Computed values

When Sr3Ni4Al2 (space group No. 12) is calculated with r2SCAN meta-GGA, the L* value is 78, the redness (a*) is 1, the b* coordinate in CIELAB colour space is 2 and the CIELAB chroma is 3.
We ran r2SCAN meta-GGA on Zr2Rh (space group No. 63) and found that its L* value is 82, its redness (a*) is 0.00, its b* coordinate in CIELAB colour space is 9 and its CIELAB chroma is 9.
We ran r2SCAN meta-GGA on Ga2Ti5N3 (space group No. 166) and found that its L* value is 79, its redness (a*) is 0.00, its b* coordinate in CIELAB colour space is 2 and its CIELAB chroma is 2.
When LaInSnGe (space group Pmmm) is calculated with r2SCAN meta-GGA, the L* value is 86, the redness (a*) is 2, the b* coordinate in CIELAB colour space is 4 and the CIELAB chroma is 4.
When Ni3ZnB (space group P63/mmc) is calculated with r2SCAN meta-GGA, the L* value is 77, the redness (a*) is 6, the b* coordinate in CIELAB colour space is 23 and the CIELAB chroma is 24.
When SrMg2Ag2 (space group No. 139) is calculated with r2SCAN meta-GGA, the L* value is 94, the redness (a*) is -1, the b* coordinate in CIELAB colour space is 4 and the CIELAB chroma is 4.
When SrLaMg2Rh (space group No. 123) is calculated with r2SCAN meta-GGA, the L* value is 74, the redness (a*) is -6, the b* coordinate in CIELAB colour space is 4 and the CIELAB chroma is 7.
When Mg3AgAu (space group No. 12) is calculated with r2SCAN meta-GGA, the L* value is 93, the redness (a*) is -2, the b* coordinate in CIELAB colour space is 3 and the CIELAB chroma is 3.